Calculated properties

When Pb2SiC (R3m, #160) (at a pressure of 0.5 GPa) is calculated with r²SCAN, the lattice constant a is 3.380 Å, the lattice constant c is 52.36 Å, the density is 8.739 g/cm³, the mean distance to the nearest neighbour is 2.376 Å, the shortest distance from Si to its first shell of neighbours is 1.772 Å and the longest distance from Si to its first shell of neighbours is 2.007 Å.
When HfTiNbSn (P4mm, #99) (under biaxial strain of -1.6% in the (001) plane) is calculated with r²SCAN, the lattice constant a is 3.458 Å, the lattice constant c is 6.417 Å, the density is 9.475 g/cm³, the mean distance to the nearest neighbour is 2.877 Å, the shortest distance from Sn to its first shell of neighbours is 2.924 Å and the longest distance from Sn to its first shell of neighbours is 3.458 Å.